DFT results

r²SCAN gives Fe2PtNi (I4/mmm, #139) a density of electronic states g(E) within roughly 0.2 eV on either side of the Fermi level of 0.559 states/eV per atom, an avg. Fermi velocity vF of 5.158 10⁵ m/s, a spin polarisation near the Fermi level of -52.54 % and a largest on-site spin moment of 3.012 μ_B. GGA-PBE gives MgZnO2 (P3m1, #156) a total energy with respect to the P4/mmm structure of -39.62 meV atom⁻¹. GFN1-xTB (tight binding) predicts that anti-rutile dititanium nitride (-2.4% equibiaxial strain in (001)) has an E(ε) − E(0) of 12.31 meV atom⁻¹ and a ⟨σ∥⟩ (tension positive) of -6.819 GPa. PBE+D3(BJ) gives InBPSb (R3m) a volume of 21.9 A^3/atom. When unstrained GeO2 (hexagonal, α-quartz type, P3121) is measured, the density is 4.228 g/cm³. When unstrained GeO2 (α-quartz type, P3121) is measured, a = 4.987, c = 5.652 Å (299 K). GGA-PBE predicts that quartz-type germania (-2% equibiaxial strain in (10-10)) has a c lattice constant of 5.651 Å, a D_calc of 4.129 g/cm3, a mean NN distance of 1.763 Å, a minimum first-shell coordination distance d_min of Ge of 1.762 Å, a maximum first-shell Ge–neighbour separation r_max of 1.770 Å and a strain component in the direction normal to (10-10) of 1.654 %. GGA-PBE gives a freestanding sheet of Bi2Te2Se (biaxial in-plane strain ε = +2.4%) a lowest optical-branch frequency at the BZ center (negative for an imaginary mode) of 33.36 cm⁻¹. Stillinger-Weber (force field) gives a freestanding sheet of WSSe (biaxial in-plane strain ε = -0.75%) a lowest optical-branch frequency at the BZ center (negative for an imaginary mode) of 201.6 cm⁻¹. GGA-PBEsol gives MgZnGeO4 (Imma) a me* of 0.30 m0.